## CH3C(C)(O)O adsorbed on Ir(100)
rev-vdW-DF2 results
minimum adsorbate–surface C–Ir distance: 1.93 Å
minimum adsorbate–surface O–Ir distance: 1.97 Å
longest carbon-carbon bond length in the adsorbate: 1.55 Å
carbon–hydrogen bond length in the adsorbate: 1.10 Å
carbon–oxygen bond length in the adsorbate: 1.41 Å